{"compound": "a shorted capacitor of polar (Pca21) Hf0.5Zr0.5O2 (001) between N-ended TiN(111) electrodes", "system": "8 cation planes thick, ordered alloy, rock-salt TiN strained to fit the film, abrupt single-domain model, polarization counted from cubic fluorite, with 1/2 O removed for each outermost cation at its top interface, at the bottom electrode", "method": "TASK on r2SCAN+rVV10 geometries", "remark": "the same calculation in r2SCAN+rVV10 missed its lab check; an electrode reconstructed; includes any change in the interface's bonding", "Δφ_Bn on switching P from pointing toward the electrode to pointing away from it [eV]": -1.92}
{"compound": "MFM capacitor at V = 0 (film: Pca21 Hf0.5Zr0.5O2 (001), both electrodes: Mo (110))", "system": "8 cation planes thick, ordered alloy, bcc Mo strained to fit the film, abrupt single-domain model, polarization counted from cubic fluorite, with 1/6 O removed for each outermost cation at its top interface, at the bottom electrode", "method": "PBEsol with a finer k-mesh on r2SCAN+rVV10 geometries", "remark": "the same calculation in r2SCAN+rVV10 missed its lab check; includes any change in the interface's bonding", "Δφ_Bn on switching P from pointing toward the electrode to pointing away from it [eV]": 0.05}